First-principles data

At the CCSD(T)//ωB97X-D3(BJ) level, the gas-phase dissociative electron attachment e⁻ + SiH2(NEt2) → SiH2 + NEt2⁻ (remark: not checked against measurements) shows a thermodynamic energy threshold E_thr at 0 K of 2.20 eV.
At the DFT-r2SCAN level, the N_O defect in cubic Sc2O3 in No. 206 (q = -1) shows an average Bader charge of 2 O atoms 3.4 Å from the defect center of -1.38 e and an O Bader charge (one atom, 4.3 Å from the defect center) of -1.39 e.
At the optB88-vdW//rev-vdW-DF2 level, Al(CH3)Cl2(a) → AlCl2(a) + CH3(a) on the cobalt (0001) surface (remark: the same calculation in rev-vdW-DF2 missed its lab check; no saddle, as the path falls straight to the products; a reactant or product has no intact minimum) shows a peak energy of the proposed reaction pathway with respect to the gaseous reactant of -1.31 eV.
According to r2SCAN+rVV10, a Cl atom (bonded to Ta; accepting 2 H bonds from O; one of 5 alike) of intact adsorbed TaCl5 on hydroxyl-terminated α-Al2O3(0001) at a bridging OH coverage of 15.3 nm⁻² (surface coverage 0.73 nm⁻²) (remark: a bond of the surface opens) has a chlorine–tantalum bond length of 2.37 Å, a d_min(H···A) for H-bonds accepted from O of 2.23 Å and a z coordinate relative to the highest non-hydrogen atom of the slab without adsorbate of 2.9 Å.